Simulation summary

[PBEsol] Cs2PbSnIBr5 (Pmmm) (remark: doubtful: the cell and its end members may not have kept one structure): ΔE_mix vs. P4/mmm Cs₂PbSnBr₆ and P4/mmm Cs₂PbSnI₆ = 11.95 meV/atom